Calculated properties

With rev-vdW-DF2, we obtain for monolayer GaSe-type AlTe on a polar monolayer of α-In2Se3-type In2S3 (1×1 on 1×1 cells, the polar layer strained to fit, the polar layer's dipole away from GaSe-type AlTe, which lies on its sixfold side) (remark: not checked against measurements; rough, as the gap is nearly or fully closed) a valence band edge of GaSe-type AlTe relative to the vacuum below the polar layer of -4.868 eV and a conduction band edge of GaSe-type AlTe relative to the vacuum below the polar layer of -3.095 eV.